compound, space group, case, method, remark, harmonic wavenumber [cm-1]
quartz (SiO₂), "P3₂21, #154", "B–vacancy defect pair (B_Si–V_O), charge +1, C1 symmetry, local vibrational mode: the highest of 4, mainly a stretch of O-B", RPBE at r2SCAN's lattice, "its lab check passed, but had no case like this", 1344
clean 2×1-reconstructed Si(001) surface, -, "band of the C-H stretch of CH bonded to three Si (one mode per cell) at the reacting site after the step PH3(g) → PH2* + H* (at the two atoms of one dimer (bare Si and bare C)), 2.4 nm² per periodic cell", rev-vdW-DF2, the product may have lower forms, 2918
β-Si₃N₄(0001) covered with NH₂ (6.0 nm⁻²) and NH (6.0 nm⁻²), -, "band of the Si-C stretch of CH3 bonded to Si (mixed with the skeletal bend at Si bonded to C and three N; the higher in wavenumber of 2 such; one mode per cell) at the reacting site after the step N-H* + SiMe2(NMe2)2 → N-SiMe(NMe2)2* + CH4, 1.5 nm² per periodic cell", r2SCAN+rVV10, such values missed their lab check in r2SCAN+rVV10; the product may have lower forms, 752